r2SCAN predicts that the (221) AgWO3 surface (space group No. 221) has a surface energy of 1.2 J/m2.